methylated amorphous SiO₂ with 2.8 × 10¹⁴ Si-CH₃/cm² and 1.4 × 10¹⁴ OH/cm² (SiOCH model), H2 adsorbed on a full inhibitor layer of hexamethyldisilazane (bound by SiMe3(NHSiMe3) + H* → SiC3H9* + SiC3H11N; 0.7 per nm²), 1.45 nm² surface unit cell | transition-state theory on optB88-vdW//r2SCAN+rVV10 (remark: r2SCAN+rVV10 missed its lab check on layers' densities and losses; one patch of a glass that a learned potential made; the slab may have a lower form) | log10 of the first-order rate constant for molecular desorption in s⁻¹ at 150 °C: 12.6 | log10 of the first-order rate constant for molecular desorption in s⁻¹ at 250 °C: 12.6 | log10 of the first-order rate constant for molecular desorption in s⁻¹ at 350 °C: 12.7 | log10 of the first-order rate constant for molecular desorption in s⁻¹ at 450 °C: 12.6